Calculated properties

* amorphous In-Ga oxide (In:Ga = 1:5), Ga atom (neighbours O at 1.81, 1.85, 1.85 and 1.87 Å; nearest metal Ga at 3.03 Å; 4.96 Å from the defect) at an O vacancy holding one H (charge 0; as H on metal; the missing O was bonded to 1 In and 3 Ga; nearest metals Ga at 1.9 Å, Ga at 2.1 Å, In at 2.3 Å, Ga at 2.3 Å and In at 3.5 Å): LAK on r2SCAN geometries (remark: a learned potential made the glass; it may ionize in a larger cell; this form is never the stable one in HSE06) Ns↑ − Ns↓ in the atom's PAW sphere 0.006 electrons, p contribution to the atom's net spin in its projector augmented-wave (PAW) sphere 0.006 electrons, nd↑ − nd↓ in the atom's PAW sphere 0.001 electrons
* a-Si:H (10% H, H₁₂Si₁₀₈ cell), one CO molecule, transition structure at the limiting constriction of one cell, ring size 16 (all Si), centered 1.37 Å from the closest atom of the pristine network, guest–host d_min = 1.89 Å for C···H: r2SCAN+rVV10 (remark: a learned potential made the glass; for the intact gas, which may also react with the glass) Bader charge q_mol of the molecule -0.13 e, molecular bond length 1.145 Å, largest single-atom displacement of the glass network 0.86 Å, glass strain energy 0.84 eV